* (110) face of bare molybdenum, ordered monolayer of the phosphonic acid C4H11O3P (R-PO(OH)2 → RPO3* + H2, R = butyl): BEEF-vdW on rev-vdW-DF2 geometries (remark: not checked against measurements; a small difference, which magnifies errors) reaction energy per additional molecule as coverage goes from 3.58 to 4.09 nm⁻² (negative if favourable) -2.1 eV, reaction energy per additional molecule as coverage goes from 4.09 to 4.77 nm⁻² (negative if favourable) -1.9 eV
* hydroxylated hexagonal La2O3(0001) slab with a surface OH concentration of 10.0 nm⁻², inhibitor layer of (dimethylamino)trimethylsilane (bound by SiMe3(NMe2) + H* → SiC3H9* + C2H7N), 1.20 nm² supercell: HSE06-D3(BJ)//r²SCAN+rVV10 (remark: r2SCAN+rVV10 missed its lab check on layers' densities and losses; the slab has a lower form; this layer may not form) reaction energy per newly adsorbed molecule as the surface density rises from 0 to 0.8 molecules/nm² -1.33 eV, reaction energy per newly adsorbed molecule as the surface density rises from 0.8 to 1.7 molecules/nm² -1.36 eV, reaction energy per newly adsorbed molecule as the surface density rises from 1.7 to 2.5 molecules/nm² -1.39 eV, reaction energy per newly adsorbed molecule as the surface density rises from 2.5 to 3.3 molecules/nm² -0.13 eV
* bare tungsten(110), inhibitor layer of methanesulfonic acid (bound by MeSO3H → CH3SO3* + ½ H2), 1.48 nm² supercell: r²SCAN+rVV10 (remark: this method missed its lab check on layers' densities and losses) reaction energy per newly adsorbed molecule as the surface density rises from 4 to 4.7 molecules/nm² -2.41 eV, reaction energy per newly adsorbed molecule as the surface density rises from 4.7 to 5.4 molecules/nm² -1.95 eV, reaction energy per newly adsorbed molecule as the surface density rises from 5.4 to 6.1 molecules/nm² -0.71 eV, reaction energy per newly adsorbed molecule as the surface density rises from 6.1 to 6.7 molecules/nm² 1.38 eV
* (100) face of bare copper, ordered monolayer of the phosphonic acid C11H25O3P (R-PO(OH)2 → RPO3H* + ½ H2, R = undecyl): r²SCAN+rVV10 on rev-vdW-DF2 geometries (remark: not checked against measurements; a small difference, which magnifies errors; at one density or more, a proton has passed between the heads, so the equation gives their average form) reaction energy per additional molecule as coverage goes from 4.51 to 5.26 nm⁻² (negative if favourable) -2.5 eV
* bare ruthenium(0001), inhibitor layer of N,N-dimethylaniline (bound by PhNMe2 → C8H10N* + ½ H2), 1.57 nm² supercell: r²SCAN+rVV10 (remark: this method missed its lab check on layers' densities and losses) reaction energy per newly adsorbed molecule as the surface density rises from 0 to 0.6 molecules/nm² -3.36 eV, reaction energy per newly adsorbed molecule as the surface density rises from 0.6 to 1.3 molecules/nm² -2.82 eV, reaction energy per newly adsorbed molecule as the surface density rises from 1.3 to 1.9 molecules/nm² -1.74 eV, reaction energy per newly adsorbed molecule as the surface density rises from 1.9 to 2.5 molecules/nm² 0.65 eV
* bare monoclinic HfO2(001), ordered monolayer of the alcohol C8H18O (R-OH → RO* + H*, R = octyl, H* on a surface anion): r²SCAN+rVV10 on rev-vdW-DF2 geometries (remark: not checked against measurements; a small difference, which magnifies errors) reaction energy per additional molecule as coverage goes from 2.53 to 3.79 nm⁻² (negative if favourable) -2.8 eV
* (0001) face of bare cobalt, ordered monolayer of the amine C6H7N (R-NH2 → RNH2*, R = phenyl): r²SCAN+rVV10 on rev-vdW-DF2 geometries (remark: not checked against measurements; a small difference, which magnifies errors) reaction energy per additional molecule as coverage goes from 3.17 to 3.81 nm⁻² (negative if favourable) -1.0 eV, reaction energy per additional molecule as coverage goes from 3.81 to 4.76 nm⁻² (negative if favourable) 0.4 eV
* dried amorphous SiO2, with strained, exposed Si and 1.4 free OH per nm², inhibitor layer of aniline (bound by aniline → C6H6N* + H*, opening a bond of the surface), 1.45 nm² cell: ωB97M-V//r²SCAN+rVV10 (remark: r2SCAN+rVV10 missed its lab check on layers' densities and losses; one patch of a glass that a learned potential made; sensitive to the site; the slab has a lower form) reaction energy per newly adsorbed molecule as the surface density rises from 0 to 0.7 molecules/nm² -2.67 eV
* bare α-Al2O3(0001), ordered monolayer of the carboxylic acid C19H38O2 (R-COOH → RCOO* + H*, R = octadecyl, H* on a surface anion): rev-vdW-DF2 (remark: not checked against measurements; a small difference, which magnifies errors) reaction energy per additional molecule as coverage goes from 3.41 to 5.11 nm⁻² (negative if favourable) -3.0 eV
* bare TiN(100) surface, inhibitor layer of ethanol (bound by EtOH → C2H5O* + ½ H2), 1.78 nm² supercell: r²SCAN+rVV10 (remark: this method missed its lab check on layers' densities and losses) reaction energy per newly adsorbed molecule as the surface density rises from 4.5 to 5.6 molecules/nm² -1.65 eV, reaction energy per newly adsorbed molecule as the surface density rises from 5.6 to 6.2 molecules/nm² -0.93 eV, reaction energy per newly adsorbed molecule as the surface density rises from 6.2 to 6.7 molecules/nm² -1.38 eV, reaction energy per newly adsorbed molecule as the surface density rises from 6.7 to 7.3 molecules/nm² -0.34 eV
* OH-terminated amorphous TiO2 (4.1 OH nm⁻²), inhibitor layer of bis(dimethylamino)dimethylsilane (bound by SiMe2(NMe2)2 + H* → SiC4H12N* + C2H7N), 1.46 nm² supercell: optB88-vdW//r²SCAN+rVV10 (remark: r2SCAN+rVV10 missed its lab check on layers' densities and losses; one patch of a glass that a learned potential made) reaction energy per newly adsorbed molecule as the surface density rises from 0 to 0.7 molecules/nm² -1.54 eV, reaction energy per newly adsorbed molecule as the surface density rises from 0.7 to 1.4 molecules/nm² -1.48 eV, reaction energy per newly adsorbed molecule as the surface density rises from 1.4 to 2 molecules/nm² -1.20 eV, reaction energy per newly adsorbed molecule as the surface density rises from 2 to 2.7 molecules/nm² -0.79 eV
* bare Cu2O(111) surface, ordered monolayer of the carboxylic acid C9H18O2 (R-COOH → RCOO* + H*, R = octyl, H* on a surface anion): rev-vdW-DF2 (remark: not checked against measurements; a non-stoichiometric surface may be more stable; a small difference, which magnifies errors; at one density or more, not every molecule is bonded to the surface; at one density or more, protons moved, so the layer isn't quite the equation's product; at one density or more, includes a rearrangement of the surface) reaction energy per additional molecule as coverage goes from 3.23 to 4.84 nm⁻² (negative if favourable) -1.4 eV
* a-MoO3 with 4.1 OH/nm² (Mo native oxide model), inhibitor layer of pyridine (bound by pyridine → C5H4N* + H*), 1.46 nm² supercell: r²SCAN+rVV10 (remark: this method missed its lab check on layers' densities and losses; its electronic state is in doubt; one patch of a glass that a learned potential made; sensitive to the site; some protons have moved; this layer may not form) reaction energy per newly adsorbed molecule as the surface density rises from 0 to 0.7 molecules/nm² -1.85 eV, reaction energy per newly adsorbed molecule as the surface density rises from 0.7 to 1.4 molecules/nm² -1.34 eV
* OH-terminated amorphous Ta2O5 (4.7 OH nm⁻²), inhibitor layer of butanethiol (bound by BuSH + OH* → C4H9S* + H2O), 1.27 nm² supercell: r²SCAN+rVV10 (remark: this method missed its lab check on layers' densities and losses; one patch of a glass that a learned potential made; the full layer is unfavourable at 200 °C and 100 Pa; the slab has a lower form) reaction energy per newly adsorbed molecule as the surface density rises from 2.4 to 3.1 molecules/nm² 0.10 eV, reaction energy per newly adsorbed molecule as the surface density rises from 3.1 to 3.9 molecules/nm² 0.41 eV
* Si(100)-(2×1):H with one H per dimer atom, inhibitor layer of acetic acid (bound by AcOH + H* → C2H3O2* + H2), 1.18 nm² supercell: ωB97M-V//r²SCAN+rVV10 (remark: r2SCAN+rVV10 missed its lab check on layers' densities and losses; this layer may not form) reaction energy per newly adsorbed molecule as the surface density rises from 5.1 to 5.9 molecules/nm² -0.71 eV, reaction energy per newly adsorbed molecule as the surface density rises from 5.9 to 6.8 molecules/nm² -0.78 eV